Computed values

r2SCAN+rVV10 gives the reaction O-H* + O-Ta(NtBu)(NEt2)2* → (O)2Ta(NtBu)(NEt2)* + HNEt2 (later ligand exchange; following O-H* + Ta(NtBu)(NEt2)3 → O-Ta(NtBu)(NEt2)2* + HNEt2; the grafted Ta is bonded to two O and one OH of the surface) on hydroxylated monoclinic HfO2(001), with 7.6 bridging OH per nm² (1.06 nm² cell) a TS bond length of the new H-N bond of 1.53 angstrom, a saddle-point distance R(O···H) of the bond broken in the reaction of 1.10 angstrom, a saddle-point distance R(Hf···N) of the bond broken in the reaction of 4.96 angstrom, a saddle-point distance R(Ta···N) of the bond broken in the reaction of 2.14 angstrom and a lower bound on the magnitude of the TS imaginary frequency of 560 cm-1.